Simulation summary

With DFT (PBEsol), we obtain for tetragonal barium strontium zirconium oxide BaSrZr₂O₆ (P4/mmm) (P4/mmm order with 67% unlike pairs) a relative energy E_rel (reference: Fm3̄m ordering) of -1.569 meV per atom.